Computed values

HSE06-D3(BJ)//r2SCAN+rVV10 run on fluorine-terminated bixbyite-type In2O3(111) with a F surface density of 3.4 nm⁻², reaction InI2* + F* + HI(g) → InI3* + HF(g) at a top In atom (originally bonded to 3 O and 3 F), 1.78 nm² supercell (remark: not checked against measurements; a state may be metastable) finished: reaction energy of the ligand's uptake = -0.72 eV
HSE06-D3(BJ)//r2SCAN+rVV10 run on bare α-quartz SiO2(0001), closed by siloxane bridges, reaction Sn(NMe2)4 → Sn(NMe2)3* + NMe2* (dissociative adsorption), 1.44 nm² supercell (remark: not checked against measurements) finished: reactant adsorption energy (negative if bound) = -0.77 eV
HSE06 run on rutile O2Sn, diffusion of interstitial Br, path: the lowest for long-range travel along one line, charge +1 (remark: not checked against measurements) finished: migration barrier = 0.51 eV
r²SCAN run on amorphous GaZnO_x (Ga/Zn = 1/2), O vacancy holding one H (charge 0; as H on metal; the missing O was bonded to 1 Ga and 2 Zn; nearest metals Zn at 1.2 Å, Ga at 1.7 Å, Zn at 2.5 Å, Zn at 3.3 Å and Ga at 3.4 Å) (remark: not checked against measurements; a learned potential made the glass; it may ionize in a larger cell; this form is never the stable one in HSE06) finished: root-mean-square width of the entire electron spin resonance spectrum arising from indium, gallium and hydrogen hyperfine interactions = 72.5 mT, residual In, Ga and H hyperfine-induced ESR width without the dominant nucleus (SD of the full spectrum about its centre) = 4.0 mT, spin-density participation ratio normalised to a cell of about 160 atoms = 0.048
B3LYP-D4/C-PCM run on first transition state in the aqueous cleavage of the B-O bond of B(OH)2-OSi(OH)3 (a cluster model of borosilicate glass) by OH⁻, 2 further explicit waters, etchant at 1 mol/L, associative path; at this point: B-O forms finished: B(central)–O(leaving) bond length = 1.412 Å, magnitude of the unstable-mode frequency = 175 cm-1, forming B–O bond distance = 1.864 Å, entering group–reaction centre–leaving group angle = 99 °
r²SCAN run on Y at the Σ13 (431)[-111] symmetric tilt grain boundary in bcc Mo, substituting for Mo 2.3 Å from the boundary plane, one solute atom per 1.01 nm² (remark: this method missed its lab check) finished: segregation energy from substitutional solution in bulk molybdenum (negative when the solute is bound) = -0.35 eV
RPBE ΔSCF on r2SCAN+rVV10 geometries run on uncovered (111) face of platinum, O atom (in Cl3MoO; bonded to Mo) of the adsorbed product of the step MoOCl4 → MoOCl3* + Cl*, surface coverage 0.94 nm⁻² (remark: not checked against measurements; the program warned about the relaxation's electronic state; the product may have lower forms) finished: O 1s binding energy shift relative to O bonded to Mo in gas-phase MoOCl4 (work function of the adsorbate-free surface added) = -3.21 eV
rev-vdW-DF2 run on hydroxylated alpha-Al2O3 (0001) carrying 15.3 × 10¹⁴ bridging OH/cm², band of the antisymmetric deformation of CH3 bonded to C (mixed with the scissor of CH2 bonded to two C; 2 modes per cell) at the reacting site after the step O-H* + Si(nPr)Cl3 → O-Si(nPr)Cl2* + HCl, 1.4 nm² surface cell (remark: such values missed their lab check in r2SCAN+rVV10; the product may have lower forms) finished: harmonic vibrational frequency (intensity-weighted average) = 1445 cm-1
harmonic transition-state theory on RPBE//rev-vdW-DF2 run on the reaction N2H4* → 2 NH2* on Ir(111) precovered with 3.1 acac per nm², 1.61 nm² cell, acac: acetylacetonate (remark: the layer rearranges into a lower form than its reference; the layer has a lower arrangement that the search missed; the search may have missed a lower arrangement of the layer) finished: log10 of the site-normalized backward rate constant in s⁻¹ at unit coverages, 300 °C = 5.3
PBEsol on r2SCAN+rVV10 geometries run on a shorted capacitor of wurtzite Al0.67Sc0.33N (0001) between Ir-ended IrAl(001) electrodes, 8 cation planes thick, ordered alloy with zigzag chains of the rarer cation, CsCl-type IrAl strained to fit the film, abrupt single-domain model, polarized from bottom to top, with one N moved from the film's outermost layer into the electrode at the bottom interface, one per 83 Å², neutral cell (remark: not checked against measurements; the electrode is strained by up to 5.7%) finished: energy change on moving that nitrogen atom into the electrode = 3.06 eV
HSE06 run on substitutional Ga on an Hf site near the amorphous HfO2/amorphous InGaZnO4 interface, 5.9 Å into the amorphous HfO2 from interface 2, at a site bonded to 7 O, Fermi level at the VBM of amorphous InGaZnO4, against α-Ga and hcp Hf (remark: one site in one model; a hybrid's energy for a metal is a doubtful reference; not checked against measurements) finished: formation energy for a defect charge of +1 = 5.30 eV, formation energy for a defect charge of 0 = 7.35 eV, formation energy for a defect charge of -1 = 8.43 eV
RPBE on rescaled r2SCAN geometries run on Nb (Im-3m), free-standing 1.17 nm thick (110) film, 5 atomic layers, with 6.4 O atoms/nm² adsorbed in an ordered layer on the top face, 300 K, current along [1-1-1] (remark: not checked against measurements) finished: ballistic conductance per unit width at E − EF = -0.2 eV = 16.2 G₀/nm, ballistic conductance per unit width at E − EF = -0.1 eV = 16.0 G₀/nm, ballistic conductance per unit width at E − EF = +0.1 eV = 15.0 G₀/nm, ballistic conductance per unit width at E − EF = +0.2 eV = 15.0 G₀/nm